{"formula": "CsCl-type RuSi", "sg": "Pm-3m", "case": "(110) surface, 10.4 Å film", "xc": "DFT-PBEsol", "density of states within about 0.2 eV of the Fermi level [states/eV per atom]": 0.362}